tetragonal OsBeGe (space group I4mm, no. 107) / LAK / reciprocal of the direction-averaged inverse hole effective mass 0.259 mₑ
trigonal Sn2TiSrBa2O9 (space group P-3m1, no. 164) / r2SCAN-L / reciprocal of the direction-averaged inverse hole effective mass 1.155 mₑ